First-principles data

crystal  space group  case  theory  remark  equilibrium activation enthalpy of vacancy-assisted diffusion, with its most stable site as the zero of energy [eV]
Mo  Im-3m  dissolved Nb  PBEsol on r²SCAN geometries  the same calculation in r2SCAN missed its lab check on differences between solutes  4.25
wolfram (W)  Im-3m  solute Co atoms  RPBE on r²SCAN geometries  the same calculation in r2SCAN missed its lab check on differences between solutes  4.66
titanium (Ti)  P63/mmc  solute W atoms  PBEsol on r²SCAN geometries  the same calculation in r2SCAN missed its lab check on differences between solutes; this route is in doubt  2.65
Ir  Fm-3m  dissolved Ru  r2SCAN  this method missed its lab check on differences between solutes  4.38
Rh  Fm-3m  dissolved Ir  optB86b-vdW on r²SCAN geometries  the same calculation in r2SCAN missed its lab check on differences between solutes  4.28
ruthenium metal (Ru)  P63/mmc  solute Hf atoms  RPBE on r²SCAN geometries  the same calculation in r2SCAN missed its lab check on differences between solutes  4.39
copper (Cu)  Fm-3m  solute Na atoms  optB86b-vdW on r²SCAN geometries  the same calculation in r2SCAN missed its lab check on differences between solutes  1.55
tantalum metal (Ta)  Im-3m  solute Na atoms  optB86b-vdW on r²SCAN geometries  the same calculation in r2SCAN missed its lab check on differences between solutes  3.45